Crystal & Case & Functional & Cd Bader charge (one atom, 5.6 Å from the defect center) [e] & Average Bader charge of 4 Te atoms 6.1 Å from the defect center [e] & Average Bader charge of 4 Te atoms 6.2 Å from the defect center [e] & Te Bader charge (one atom, 6.9 Å from the defect center) [e] & Te Bader charge (one atom, 7.0 Å from the defect center) [e] \\
\hline
cubic CdTe & V$_{\mathrm{Te}}$-As$_{\mathrm{Te}}$ associate, charge +1 & DFT (r2SCAN) & 0.57 & -0.59 & -0.58 & -0.59 & -0.59 \\